formula; space group; system; theory; remark; result
monoclinic HfO2; #14; titanium interstitial, total magnetic moment 0 μB for q = +2 and 1 μB for q = +1; r2SCAN; "the spin is unsure; a lower electronic state was found; the host also self-traps holes; such values missed their lab check"; emission bandwidth at 0 K for hole capture by a center of charge +1 0.48 eV
4H-SiC; -; tungsten interstitial, total magnetic moment 1 μB for q = +3 and 0 μB for q = +2; HSE06; such values missed their lab check; FWHM at 0 K of the luminescence from electron capture by a centre of charge +3 0.34 eV
beta-Si3N4; #176; arsenic-for-silicon substitution, total magnetic moment 0 μB for q = -1 and 1 μB for q = -2; HISS; "it has rearranged away from the named sites; one charge is never the lowest (negative U); such values missed their lab check"; emission bandwidth at 0 K for hole capture by a center of charge -2 0.61 eV
Si-I; -; complex formed by substitutional selenium and substitutional selenium, total magnetic moment 1 μB for q = +1 and 0 μB for q = 0; HSE06; "depends on the cell's size; such values missed their lab check"; "FWHM at 0 K of the luminescence from electron capture by a centre of charge +1 0.04 eV; emission bandwidth at 0 K for hole capture by a center of charge 0 0.05 eV"
wurtzite GaN; #186; molybdenum-for-gallium substitution, total magnetic moment 0 μB for q = +3 and 1 μB for q = +2; HSE06; such values missed their lab check; FWHM at 0 K of the luminescence from electron capture by a centre of charge +3 0.46 eV
α-quartz SiO2; P3221; P on O's site, net spin 2 μB at charge +1 and 1 μB at charge 0; r2SCAN; "the spin is unsure; such values missed their lab check"; FWHM at 0 K of the luminescence from electron capture by a centre of charge +1 0.63 eV